First-principles data

Q: What does DFT (PBEsol) give for Mn3CoGa4 (space group P4/mmm)?
A: The net magnetic moment is 0.89 μB/atom.

Q: What does WC give for C6 Mn2 N6 Ru1 (space group P-31m)?
A: The net magnetic moment is 0.00 μB/atom.

Q: What does DFT (PBEsol) give for CrMg2AuN (space group P4/mmm) (remark: not the ground state)?
A: The net magnetic moment is 0.48 μB/atom.

Task: estimate the OFR2 result for Al1 Fe3 U2 (space group P63/mmc) (remark: doubtful).
Answer: net magnetic moment 0.28 μB/atom